DFT results

Cu3N (Pm-3m) by MACE-MPA-0 (machine-learned potential) → formation energy per atom 0.26 eV atom⁻¹ [observed: formation enthalpy 74.4 kJ/mol (D0_9, 298.15 K)]